Simulation summary

With HSE, we obtain for monoclinic Ca₂AmSbO₆ [#7] a computed bandgap of 3.28 eV.
With r²SCAN, we obtain for LiLaBiH [P4/nmm] an energy above the ground-state hull of 0.0 meV/atom, an E_coh of 3.46 eV/atom, a D_calc of 7.00 g/cc and a formation energy with SOC of -0.911 eV/atom.
With r2SCAN+rVV10, we obtain for tetragonal K₂MnSnTe₄ [#121] an average K Bader charge of 0.80 e, an average Mn Bader charge of 0.97 e, an average Sn Bader charge of 0.79 e and an average Te Bader charge of -0.84 e.
With r2SCAN+U+rVV10, we obtain for triclinic C₁₂H₁₈Mn₃N₄O₁₈ [#2] a cell volume per atom of 9.2 Å³/atom.
Calculations on orthorhombic VMnCoIr [#47] with r²SCAN yield a net magnetization of 1.30 T and an electron spin polarisation at ε_F of 70 %.
With r2SCAN+rVV10, we obtain for orthorhombic K₃Mg₂Br₇ [#65] a cell volume per atom of 30.4 Å³/atom.
Calculations on K2HgZnF6 [Fm-3m] with r2SCAN+SOC yield a r2SCAN band gap with spin-orbit coupling of 2.21 eV.
With r2SCAN+rVV10, we obtain for triclinic C₁₄H₁₅NO₅ [#1] a formation energy from the elements of -0.35 eV/atom.
With HSE, we obtain for tetragonal Sr₂Pt₄Bi₃Sb [#115] a computed bandgap of 0.00 eV.
With r²SCAN, we obtain for Ag2Au4Zn [Cmmm] a formation energy from the elements of -0.06 eV/atom.
With r²SCAN, we obtain for Sr2AuGa2 [C2/m] an average volume of strontium atoms by Bader partitioning of 21.4 Å3, an average volume of gold atoms by Bader partitioning of 33.1 Å3 and an average volume of gallium atoms by Bader partitioning of 31.1 Å3.
Calculations on Rb2CaEuP2 [P-4m2] with HSE yield a computed bandgap of 1.57 eV.